First-principles data

formula & space group & system & functional & result \\
\hline
KLaSn2O6 & P4/mmm & - & r2SCAN & volume 13 Å³/atom \\
PdAu & R-3m & - & PBEsol & volume 16 Å³/atom \\
Ba2LiScO4 & P4/mmm & -1% biaxial strain in the (001) plane & RPBE & mean electron effective mass 0.54 m_e \\
chalcopyrite NaPN$_{2}$ & - & - & PBE0@PBE & calculated smallest direct gap 7.048 eV \\